Task: estimate the rev-vdW-DF2//r2SCAN+rVV10 result for the removal of one surface atom as ZrF4(g) on restructured bare (001) surface of monoclinic ZrO2 following uptake of 11.2 HF per nm² (lateral cell area of 1.07 nm²) (remark: not checked against measurements; a rebuilt layer, which a real surface needn't reach; an upper bound).
Answer: minimum removal energy over the sites sampled, any ligands coming from the surface 4.36 eV

Task: estimate the harmonic transition-state theory on rev-vdW-DF2 result for the reaction RuCl4* → RuCl3* + Cl* on Ru/Si-terminated CsCl-type RuSi(110) precovered with 12.3 H per nm² (0.97 nm² cell) (remark: this method missed its lab check on clean surfaces' barriers; the surface itself rearranges; the layer rearranges into a higher form than its reference, and a lower one may exist; the saddle has no imaginary mode on a rigid slab; may be too fast, as any rise to the separated fragments isn't counted).
Answer: log10 k_fwd (s⁻¹) at 200 °C 11.8, log10 k_fwd (s⁻¹) at 300 °C 12.0 and log10 k_fwd (s⁻¹) at 400 °C 12.1

Q: What does HSE06 on r2SCAN+rVV10 geometries give for a heterobilayer of ZrSSe over SnS2, stacked AbC BaC, with atomic planes Se, Zr, S from the bottom up in the upper layer (site order bottom to top, uppercase = anion, coherently strained layers) (remark: not checked against measurements)?
A: The valence-band maximum (VBM) at Γ vs. vacuum above the slab is -6.363 eV, the VBM weight on layer 1 from the bottom is 0.00 %, the VBM weight on layer 2 from the bottom is 100 %, the conduction band minimum at M relative to the top vacuum level is -5.035 eV, the wavefunction weight on layer 1 from the bottom at the conduction band edge Ec is 15 % and the wavefunction weight on layer 2 from the bottom at the conduction band edge Ec is 85 %.

Q: What does B3LYP-D4/C-PCM give for the fourth intermediate in the aqueous cleavage of the Si-N bond of SiF3-N(SiH3)2 (a cluster model of silicon nitride) by H2O2 (keeping its O-O bond) (3 further explicit waters, etchant at 1 mol/L, associative path; at this point: adduct)?
A: The Si-N bond distance (bond to the leaving group) is 1.977 Å.

Task: estimate the PBEsol ΔSCF on r2SCAN+rVV10 geometries result for an N atom (in C11H24N3Zr; bonded to 2 C and Zr) of reacted ZrCp(NMe2)3 (turned into C11H24N3Zr (with H from the slab, on Hf and O)) on hydroxylated monoclinic HfO2(001), with 7.6 bridging OH per nm² (coverage 0.95 per nm²) (remark: not checked against measurements; other products may be lower).
Answer: N 1s chemical shift relative to N bonded to 2 C and Zr in gaseous cyclopentadienyltris(dimethylamido)zirconium, averaged over 3 such atoms -0.23 eV

Task: estimate the DFT (r2SCAN) result for a Zn atom (neighbours O at 1.96, 2.00, 2.03 and 2.04 Å; nearest metal Zn at 2.60 Å; 2.56 Å from the defect) at interstitial H (charge +1; as a hydroxyl; nearest metals Zn at 2.5 Å, Zn at 2.6 Å, Zn at 2.6 Å, Zn at 2.7 Å and Zn at 2.9 Å) in a-In-Zn-O (cation ratio In:Zn = 1:2) (remark: not checked against measurements; a learned potential made the glass; without the cell's charged background, about 0.2 eV higher per unit of positive charge; with the core hole its sign may differ).
Answer: initial-state ΔBE(Zn 1s) vs. the Zn mean in the defect-free film 0.41 eV and Zn 1s binding energy shift in the initial-state approximation, relative to the same atom without the defect 0.22 eV

Task: estimate the hybrid DFT (HSE06) result for substitutional N on the O site near the interface of SiO2 on the polar faces of GaN (amorphous SiO2 on GaN(0001) (Ga face), interface no. 1, 2.3 Å from the interface into the SiO2, site with 2 Si nearest neighbours) (remark: one site in one model; this method missed its lab check).
Answer: effective correlation energy U_eff at charge state 0 1.63 eV

Q: What does ωB97M-V/C-PCM//B3LYP-D4 give for Hf–O bond cleavage in HfF3-OHf(OH)3 (a cluster model of HfO2) by H2O2 in aqueous solution with the reagent's O–O bond left intact (pathway with the entering group first bound to the metal, at 1 M etchant with 3 more explicit waters) (remark: this method missed its lab check; includes the metal's uptake of water; the metal may hold too few waters; forms with a further bridge, which can be much lower, were left out)?
A: The ΔG of the reactant complex vs. separated reactants (25 °C) is -147.0 kJ mol⁻¹, the G_rel of the 1st TS (forming Hf–O bond, 25 °C, zero at separated reactants) is -112.2 kJ mol⁻¹, the ΔG(INT1) at 25 °C relative to separated reactants (scissile bond intact, incoming non-water ligand coordinated to the metal) is -173.7 kJ mol⁻¹, the Gibbs free energy of the second transition state (H transfer) relative to the separated reactants at 25 °C is -171.2 kJ mol⁻¹, the G_rel of intermediate 2 after coordination of a new non-water ligand to the metal and before bond cleavage (25 °C, reference: separated reactants) is -193.1 kJ mol⁻¹ and the ΔG of INT3 vs. separated reactants (bond intact, new ligand other than H2O on the metal, 25 °C) is -175.1 kJ mol⁻¹.

Q: What does DFT (r2SCAN) give for an O atom (bonded to 1 In and 3 Zn; 2.49 Å from the defect) at an O vacancy with one H 3.0 Å away (charge -1; as H on metal; the missing O was bonded to 1 In and 3 Zn; the metals nearest to the vacant site are Zn at 1.4 Å, Zn at 1.5 Å, In at 2.1 Å, Zn at 2.5 Å and Zn at 3.2 Å) in a-In-Zn-O (cation ratio In:Zn = 1:3) (remark: such values missed their lab check; a learned potential made the glass; it may ionize in a larger cell; metals trap two of the electrons, and in HSE06 such forms are almost never as stable as charge +1; the sign means little, as η is near 1)?
A: The C_Q(¹⁷O) is 1.29 MHz and the quadrupolar asymmetry parameter ηQ is 0.91.

Task: estimate the PBEsol on rescaled r2SCAN geometries result for an unsupported (110) film with a thickness of 1.31 nm, made of Ru2Al3 (#139) (number of atomic layers N = 6) (remark: this method missed its lab check on elements' work functions).
Answer: workfunction ϕ 4.66 eV

Q: What does hybrid DFT (HSE06) give for Al-site La next to Al-site La in α-aluminum(III) oxide (charge -1, spin 1/2, about C1 symmetry, nucleus: Al with 6 O at 1.80 to 2.06 Å, 3.39 Å from the atom with the most spin) (remark: the isotropic part lacks core polarization)?
A: The ²⁷Al principal hyperfine constant Aii (smallest in magnitude) is 34.5 MHz, the intermediate-magnitude principal value of the ²⁷Al hyperfine tensor is 34.5 MHz and the largest-magnitude principal component of A(²⁷Al) is 38.3 MHz.

Task: estimate the DFT (r2SCAN) result for Ga-site Sn next to a vacancy on the N sublattice in wurtzite gallium mononitride (lowest-energy structure taken separately for each charge) (remark: not checked against measurements).
Answer: charge-state transition level (+2/+1) referenced to the VBM 1.88 eV, pressure dependence of the (+2/+1) level above EV, d(ET − EV)/dP -13 meV/GPa and pressure coefficient of EC − ε(+2/+1) 48 meV/GPa

Task: estimate the ωB97M-V//ωB97X-D3(BJ) result for the gas-phase ligand exchange Ta(CH3O)5 + Si2H6 → TaH(CH3O)4 + CH3OSiH2SiH3 (remark: not checked against measurements; the saddle lies below the separated products).
Answer: enthalpy of the singlet transition state relative to the separated reactants at 298 K 25.3 kJ mol⁻¹

Task: estimate the DFT (LDA) result for polar orthorhombic (Pca21) HfO2 with Sc on 12.5% of the cation sites and compensating vacancies on 3.12% of the O sites ((001) film at 0% biaxial strain, one quasi-random Hf28Sc4O62 cell) (remark: not checked against measurements).
Answer: one third of the trace of the static dielectric tensor at fixed strain 21.8, ε⊥ (static, normal to the film plane, fixed strain) 23.9, orientationally averaged ε∞ 5.09, εa at fixed strain (static, long axis) 19.3, low-frequency dielectric constant along [010], clamped cell 22.1 and εc at fixed strain (static, polar axis) 23.9

Task: estimate the HSE06-D3(BJ)//r2SCAN+rVV10 result for the reaction GaCl3(g) → GaCl2* + Cl* (dissociative adsorption; GaCl2 goes to the As atom and Cl to the Ga atom) at two bonded surface atoms (bare Ga and bare As) on bare A face of GaAs(111) reconstructed with 2×2 periodicity (1.66 nm² slab cell) (remark: r2SCAN+rVV10 missed its lab check on barriers; other bonds change too).
Answer: Ea,rev 0.86 eV

Q: What does HSE06 on r2SCAN geometries give for an O atom (bonded to 1 In and 3 Zn; 1.71 Å from the defect) at interstitial H (charge +1; as a hydroxyl; nearest metals Zn at 2.4 Å, Zn at 2.4 Å, Zn at 2.5 Å, In at 2.7 Å and Zn at 2.7 Å) in a-In-Zn-O (cation ratio In:Zn = 1:5) (remark: such values missed their lab check; a learned potential made the glass)?
A: The C_Q(¹⁷O) is -2.88 MHz.

Q: What does DFT (LDA) give for polar orthorhombic (Pca21) ZrO2 with Sr on 6.25% of the cation sites and Nb on 12.5% of the cation sites (stress-free, one quasi-random Zr26Nb4Sr2O64 cell, uniform polarization reversal through the tetragonal structure) (remark: not checked against measurements; the tetragonal structure is distorted)?
A: The ferroelectric switching barrier is 24.0 meV per formula unit, the energy difference between the reversed and initial states at fixed dopant positions is -14.5 meV per formula unit and the Ps = ΔP/2 along the c axis is 53.6 μC/cm2.

Task: estimate the PBEsol + non-self-consistent spin-orbit coupling on rescaled r2SCAN geometries result for a free-standing 1.14 nm thick (001) film of TaP (I41md) (8 atomic layers, unlike faces with the top one Ta-terminated, with 9 O atoms/nm² adsorbed in an ordered layer on the top face).
Answer: density of states at the Fermi energy per conductor atom 0.235 states/(eV atom)

Task: estimate the DD-RSH-CAM result for O-site As in rhombohedral yttrium oxide fluoride (#166) (remark: a charge may not be stable; the host's gap may be too wide; this method missed its lab check).
Answer: charge-state transition level (+1/0) referenced to the VBM 4.46 eV, charge-state transition level (+1/0) under the CBM 4.07 eV, charge-state transition level (0/-1) referenced to the VBM 4.55 eV and charge-state transition level (0/-1) under the CBM 3.97 eV

Q: What does transition-state theory with Eckart tunneling on ωB97M-V//ωB97X-D3(BJ) give for the abstraction reaction Al(C2H5)3 + CF3 → Al(CH3CH)(C2H5)2 + CHF3 in the gas phase?
A: The log₁₀ reaction probability per collision (100 °C, high-pressure limit) is -6.6, the log₁₀ reaction probability per collision (200 °C, high-pressure limit) is -6.3, the log₁₀ reaction probability per collision (300 °C, high-pressure limit) is -6.1 and the log₁₀ reaction probability per collision (400 °C, high-pressure limit) is -5.9.

Q: What does PBEsol on HSE06 geometries give for O-site F next to a vacancy on the Mg sublattice in magnesium monoxide (#225) (charge +1, spin 1, about Cs symmetry, nucleus: Mg with 6 O at 2.00 to 2.24 Å, 4.8 Å from the atom with the most spin) (remark: HSE06, which gave the structure, may spread the hole too far; the isotropic part lacks core polarization)?
A: The ²⁵Mg Fermi contact term a_iso is 1.33 MHz and the anisotropic ²⁵Mg hyperfine coupling constant b (A∥ = a + 2b) is -0.23 MHz.

Q: What does PBEsol on HSE06 geometries give for O-site F next to a vacancy on the O sublattice in argutite (germanium(IV) oxide) (charge 0, spin 1/2, about C2v symmetry, nucleus: O with 3 Ge at 1.87 to 1.92 Å, 4.44 Å from the atom with the most spin, mean of 2 alike)?
A: The isotropic part of the ¹⁷O hyperfine tensor is -4.91 MHz, the ¹⁷O anisotropic hfi parameter (A∥ − a)/2 is -0.62 MHz, the e²qQ/h for ¹⁷O is 7.69 MHz and the N↑ − N↓ in the atom's Voronoi cell is 0.004 electrons.

Task: estimate the r2SCAN+rVV10 result for the reaction Al-N + H2 → Al-H + H-N of one molecule with one Al-N bond in vitreous Al3O3N (at one 1.92 Å bond picked for a low transition state, with the attacked Al bonded to 1 O and 3 N, and the leaving N to 4 Al at angles of 101°, 106° and 133° to the bond, before the molecule comes) (remark: a learned potential made the glass).
Answer: q_Bader(attacked Al) 2.42 e and partial charge (Bader) on the leaving N -2.39 e

Q: What does hybrid DFT (HSE06) give for a V_O–N complex near the o-Hf0.5Zr0.5O2(100)/a-Al2O3 interface (0.0 angstroms inside the Al2O3 (amorphous) from interface 1) (remark: one site in one model)?
A: The net spin magnetic moment in charge state +3 is 0.00 Bohr magnetons, the N–O bond length, the shortest bond of the N atom, in charge state +3 is 1.436 Å and the partial charge of the nitrogen atom from intrinsic atomic orbitals, charge state +3 is -0.17 e.

Task: estimate the ωB97M-V/C-PCM//B3LYP-D4 result for the reaction of Al(NH2)2(NH3)(NHAl(NH2)2(NH3)) with HCl in water to yield AlCl(NH2)2(NH3) and Al(NH2)3(NH3) (1 M undissociated species in pure water, implicit solvent only) (remark: checked against only a few measurements).
Answer: reaction Gibbs energy ΔrG at 25 °C -100.0 kJ mol⁻¹

Task: estimate the RPBE on rescaled PBEsol geometries result for the [011] step on the (100) surface of cobalt metal (#225) (no reconstruction, monolayer-high, from the (3 -1 1) vicinal surface with 3.7 Å wide terraces) (remark: such dipoles came out smaller than the few measured ones).
Answer: step dipole moment per repeat unit (positive when it reduces the work function) 0.032 D

Task: estimate the ωB97M-V/SMD//B3LYP-D4 result for OH⁻-induced Si–Si cleavage of Si(SiH3)F2-SiH3 in water (cluster model for Si) (no additional explicit waters, 1 M etchant, associative pathway) (remark: this method missed its lab check; no saddle was found, so a constrained structure stands in for it; with so few waters the separated reactants lie too high, so the etchant seems too reactive).
Answer: G_rel of the 1st TS (forming Si–O bond, 25 °C, zero at separated reactants) 18.8 kJ mol⁻¹

Q: What does r2SCAN+rVV10 give for Bi_5 on Si(111) terminated with 1 ML CH3, counted as one CH3 per top Si atom (energetically best arrangement flat on the substrate)?
A: The minimum Bi–Bi distance within the cluster is 2.83 Å, the d_min to surface H is 3.41 Å, the Bader charge transfer from the cluster to the support (positive when the cluster loses electrons) is -0.05 e, the net spin magnetisation of the cluster by Hirshfeld partitioning is 0.8 Bohr magnetons and the binding energy of the cluster to the surface, relative to the free cluster in the same frozen geometry (positive if bound) is 0.71 eV.

Task: estimate the PBEsol on HSE06 geometries result for Mg on Si's site next to S on O's site in α-quartz SiO2 (P3221) (charge +1, spin 1/2, about C1 symmetry, nucleus: Si with 3 O at 1.59 to 1.61 Å and 1 S at 2.32 Å, 2.32 Å from the atom with the most spin) (remark: this charge is never the stable one; the isotropic part lacks core polarization).
Answer: isotropic hyperfine constant a(²⁹Si) 13.3 MHz and ²⁹Si anisotropic hyperfine parameter b (with A∥ = a + 2b) -0.95 MHz

Task: estimate the HSE06 on r2SCAN geometries result for an O atom (bonded to 1 In and 2 Ga; 3.02 Å from the defect) at an O vacancy holding one H (charge -1; as H on metal; the missing O was bonded to 1 In and 2 Ga; nearest metals Ga at 1.3 Å, Ga at 2.0 Å, In at 2.2 Å, Ga at 3.5 Å and Ga at 3.6 Å) in a-In-Ga-O (cation ratio In:Ga = 1:5) (remark: such values missed their lab check; a learned potential made the glass; metals trap two of the electrons, and in HSE06 such forms are almost never as stable as charge +1).
Answer: C_Q(¹⁷O) 3.91 MHz

Task: estimate the DFT (r2SCAN) result for interstitial Br (Br(i)) diffusion in aluminium (#225) (remark: not checked against measurements; the small cell strains the interstitial, raising its energy; the small cell strains the saddle, raising its energy; the barrier differs much at the rougher settings that chose the path).
Answer: Em (3D diffusion, without ZPE) 0.37 eV and 3D migration energy barrier Em with zero-point correction 0.35 eV

Task: estimate the B2GP-PLYP-D3(BJ)//ωB97X-D3(BJ) result for the gas-phase reaction Pt(CO)2(C4H8O) → Pt(CO)2 + C4H8O (thf: tetrahydrofuran) (remark: not checked against measurements).
Answer: bond dissociation energy D_0 0.39 eV